Crystal; System; Theory; Remark; Result
oxygen vacancy near the a-ZrO2/a-Al2O3 interface; 0.1 Å into the amorphous Al2O3 from interface 1, at a site bonded to 1 Al + 2 Zr; r2SCAN; "one site in one model; one charge is only metastable; the glass itself may hold the carrier; the defect moves or rebonds away from this site; the same calculation in HSE06 missed its lab check"; Et − Ev (+1/-1), a-ZrO2 4.21 eV
oxygen vacancy near the a-ZrO2/a-SiO2 interface; 2.7 Å into the amorphous ZrO2 from interface 1, at a site bonded to 3 Zr; TASK; "one site in one model; the glass itself may hold the carrier; includes a wider rearrangement of the stack; not converged with the cell's size; a lower structure may be missing; the same calculation in HSE06 missed its lab check"; Et − Ev (+2/+1), a-ZrO2 3.98 eV